compound, space group, case, functional, remark, result
cubic Sc2O3, Ia-3, "Sn on Sc's site, on the 8a site with 6 O neighbours at a mean 2.12 Å", HSE06, the host's gap may be too narrow; this method missed its lab check, trap level Et − Ev (-/+) 4.43 eV; trap depth Ec − Et (-/+) 1.28 eV
W self-diffusion along the Σ17 (530)[001] symmetric tilt grain boundary in bcc W, -, -, r²SCAN, this method missed its lab check, Em of the W vacancy along [001] 1.45 eV; Em of the W vacancy along [3-50] 1.45 eV; W SIA migration energy along [001] 1.12 eV; W SIA migration energy along [3-50] 1.74 eV
Al–ligand bond scission in Al(N(CH3)2)Cl* yielding AlCl* and N(CH3)2* on the Al/Co-terminated (110) surface of CoAl, -, -, r²SCAN+rVV10//rev-vdW-DF2, the same calculation in rev-vdW-DF2 missed its lab check; the slab's lower magnetic state isn't used, transition-state energy relative to the adsorbed reactant 0.40 eV
"AlMe2(OiPr) adsorbed on fluorinated monoclinic HfO2(001), with 7.6 bridging F per nm²", -, "coverage 0.95 per nm², intact", HSE06-D3//r²SCAN+rVV10, "not checked against measurements; one of several forms of this termination; counts from the monomer, though the vapour can be largely dimers; the surface is metastable, as it has a lower form", "E_slab+ads − E_slab − E_ads,free -3.02 eV"
the reaction Al(CH3)2F* → Al(CH3)F* + CH3* on Al-terminated γ-TiAl(110), -, -, optB88-vdW//rev-vdW-DF2, this method puts whole depositions too far uphill, energy of reaction with all species adsorbed separately 0.01 eV
rutile TiO2 with 1 Al for Ti and 1 V for Ti in 8 formula units, -, "lowest arrangement found, stress-free, space group P1", r²SCAN+rVV10, not checked against measurements, effective number of neighbours coordinating vanadium 4.4; maximum displacement of vanadium atoms from their ideal sites 0.27 Å; mean bond distance around Al 1.913 Å; length of the shortest bond to any aluminum atom 1.876 Å; effective number of neighbours coordinating aluminum 6; maximum displacement of aluminum atoms from their ideal sites 0.03 Å
Ca-doped polar orthorhombic ZrO2 (Pca2₁) with Ca on 3.12% of cation sites and charge-compensating vacancies on 1.56% of O sites, -, "(001) film at +1% biaxial strain, one quasi-random Zr31CaO63 cell, uniform polarization reversal through the tetragonal structure", r²SCAN+rVV10, -, "mean anion displacement between the two polarization states, relative to the cations 0.513 Å; path-averaged dynamical charge of the anion -1.93 e"
wurtzite GaN, P6_3mc, "cobalt at the gallium position, charge 0, spin 2, about Cs symmetry, nucleus: Ga with 4 N at 1.94 to 1.96 Å, 3.18 Å from the atom with the most spin, mean of 2 alike", PBEsol on HSE06 geometries, not a gapped ground state in this method; the isotropic part lacks core polarization, ⁶⁹Ga isotropic hyperfine coupling 2.63 MHz; Ga-69 dipolar hyperfine constant A_dip (A∥ = A_iso + 2A_dip) 1.37 MHz
gas-phase dissociation Sn(hmds)⁻ → Sn⁻ + hmds, -, hmds: bis(trimethylsilyl)amido, ωB97M-V//ωB97X-D3(BJ), not checked against measurements, fragmentation energy at 0 K 3.19 eV
"one Ir atom on suspended single-layer 1T-PtS2 with a closest-spaced pair of V_S, one per face", -, at the transition state for passing through, r²SCAN+rVV10, -, distortion energy of the sheet 3.66 eV
clean TiN(100), -, "C atom (in CHO2; bonded to H and 2 O) of reacted HCOOH (split into CHO2 (on Ti) and H (on N)), coverage 0.86 per nm²", r²SCAN+rVV10, other products may be lower, internuclear distance of the carbon-hydrogen bond 1.10 Å; internuclear distance of the carbon-oxygen bond 1.26 Å; height above the topmost non-hydrogen atom of the adsorbate-free surface 2.6 Å
"a single Al adatom at a B step (with a triangular microfacet), with Si in every second site of its edge, of Al(111)", -, -, PBEsol, the added element's arrangement is assumed, E_step − E_terrace (adatom at the lower step edge) -0.687 eV